r²SCAN+rVV10 run on LiAg3Mg2C4O12 (space group P1, #1) (remark: doubtful: it includes the strain energy of another functional's geometry) finished: energy of mixing from Ag2MgC2O6 and Li2MgC2O6 in the R-3 structure = 16.38 meV/atom